DFT results

Within BLYP, rhombohedral Au$_2$AgAl (R$\bar{3}$m) is found to have a resistivity times mean free path, ρλ (in the basal plane) of 12.93 10⁻¹⁶ Ω m² and a resistivity times mean free path, ρλ (along c) of 14.27 10⁻¹⁶ Ω m². trigonal ZrAl$_2$Si$_2$ (P$\bar{3}$m1) was studied in PBEsol, where its resistivity times mean free path, ρλ (in the basal plane) equals 24.25 10⁻¹⁶ Ω m², its resistivity times mean free path, ρλ (along c) equals 99.91 10⁻¹⁶ Ω m², its Poisson's ratio (Hill average) equals 0.297, its longitudinal speed of sound in a polycrystal equals 6.696 km/s, its transverse speed of sound in a polycrystal equals 3.597 km/s and its elastic Debye temperature equals 457.5 K. Within PBEsol, LaPt2PdSi2 (P-3m1) is found to have a resistivity times mean free path, ρλ (in the basal plane) of 11.77 10⁻¹⁶ Ω m², a resistivity times mean free path, ρλ (along c) of 82.35 10⁻¹⁶ Ω m², a Poisson's ratio (Hill average) of 0.347, a longitudinal speed of sound in a polycrystal of 4.496 km/s, a transverse speed of sound in a polycrystal of 2.178 km/s and an elastic Debye temperature of 279.8 K. Within r2SCAN+SOC, tetragonal VPt (P4/mmm) is found to have a resistivity times mean free path, ρλ (in the basal plane) of 8.034 10⁻¹⁶ Ω m² and a resistivity times mean free path, ρλ (along c) of 10.67 10⁻¹⁶ Ω m².